Computed values

Crystal & Space group & Theory & Bulk modulus [GPa] \\
\hline
intermetallic MgPtSn & P-62m & PET-OMat-S (machine-learned potential) & 89 \\
intermetallic Mg3Ir2PtIn3 & P-62m & PET-OMat-S (machine-learned potential) & 97 \\
BeZn3Se3S & R3m & r²SCAN & 72 \\
intermetallic MgSc3Ir2 & P4/mmm & PET-MAD-S 1.6 (machine-learned potential) & 73 \\